Computed values

According to HSEsol, a neutral In vacancy (V_In) (site 4 of 5) in monoclinic ordered InP0.2As0.8 in #8 (cell size N_atoms = 30) (remark: doubtful) has a net spin moment of the cell of 0.000 μB and a largest spin moment on one atom of 0.002 μB.
At the GGA-PBE level, a Co dopant on a Cr site (Co_Cr) in rhombohedral perovskite lanthanum chromite (1 out of 6) shows a net spin moment of the cell of 3 μB and a largest spin moment on one atom of 2.221 μB.
According to GGA-PBE, neutral interstitial Nb (Nb_i) in monoclinic NbO5Ta in #6 ((001) biaxial strain ε = +1% (indexed on the ordered crystal's axes), 28 atoms per cell) (remark: doubtful) has a net spin moment of the cell of 0.305 μB and a largest spin moment on one atom of 0.086 μB.
At the r²SCAN level, a neutral Mg vacancy (V_Mg) (site 1 of 2) in rhombohedral ordered Mg0.6Zn0.4O in #166 (cell size N_atoms = 40) (remark: doubtful) shows a net spin moment of the cell of 2 μB.
According to LDA, neutral F at an interstitial site (F_i) in orthorhombic ordered Na0.5Li0.5AlSe2 in #20 (cell size N_atoms = 32) (remark: doubtful: the moment doesn't fit the electron count, so bands are partly filled on this k-mesh) has a net spin moment of the cell of 0.826 μB and a largest spin moment on one atom of 0.130 μB.
At the GGA-PBEsol level, a neutral Sr vacancy (V_Sr) in fluorite-type strontium chloride (cell size N_atoms = 24) (remark: doubtful: the moment doesn't fit the electron count, so bands are partly filled on this k-mesh) shows a net spin moment of the cell of 1.344 μB and a largest spin moment on one atom of 0.112 μB.
At the GGA-PBEsol level, a Nb dopant on a Hf site (Nb_Hf) in tetragonal ordered SrHf0.5Ti0.5O3 in #87 (1 out of 4) (remark: doubtful) shows a net spin moment of the cell of 0.259 μB and a largest spin moment on one atom of 0.032 μB.
At the GGA-PBEsol level, a neutral C vacancy (V_C) in alpha-cristobalite-like carbon dioxide (cell size N_atoms = 24) shows a net spin moment of the cell of 3.999 μB and a largest spin moment on one atom of 0.483 μB.
According to r2SCAN+D3(BJ), a P dopant on a Se site (P_Se) in a sheet of ordered InSe0.5S0.5 (1 out of 9) has a net spin moment of the cell of 1 μB and a largest spin moment on one atom of 0.327 μB.
According to LDA, a neutral Sc-on-Cd antisite in CdSc2O4 in Fd-3m (28-atom cell) (remark: doubtful) has a net spin moment of the cell of 0.000 μB and a largest spin moment on one atom of 0.000 μB.
At the GGA-PBE level, a neutral As vacancy (site 1 of 6) in GaAlAs2 in P3m1 (48-atom cell) (remark: doubtful: the moment doesn't fit the electron count, so bands are partly filled on this k-mesh) shows a net spin moment of the cell of 0.778 μB and a largest spin moment on one atom of 0.042 μB.
According to GGA-PBE, neutral interstitial Ga (Ga_i) in trigonal ordered Ga0.5Al0.5N in #156 (cell size N_atoms = 32) (remark: doubtful: the moment doesn't fit the electron count, so bands are partly filled on this k-mesh) has a net spin moment of the cell of 0.873 μB and a largest spin moment on one atom of 0.178 μB.
At the GGA-PBEsol level, a Bi dopant on a Te site (Bi_Te) in tetragonal ordered Cd0.5Zn0.5Te in #115 (25% Bi substitution) (remark: doubtful) shows a net spin moment of the cell of 0.123 μB and a largest spin moment on one atom of 0.023 μB.
At the GGA-PBEsol level, Mn substituting for Cr in Li2Cr3TeO8 in R-3m (1 in 6) shows a net spin moment of the cell of 17 μB and a largest spin moment on one atom of 3.580 μB.
At the r2SCAN+rVV10 level, a neutral Sb-on-S antisite (site 1 of 4) in KSbP2S7 in C2 (33-atom cell) shows a net spin moment of the cell of 1 μB and a largest spin moment on one atom of 0.330 μB.
At the GGA-PBEsol level, a neutral P vacancy (V_P) in wurtzite aluminum phosphide in #186 (cell size N_atoms = 36) (remark: doubtful) shows a net spin moment of the cell of 0.250 μB and a largest spin moment on one atom of 0.015 μB.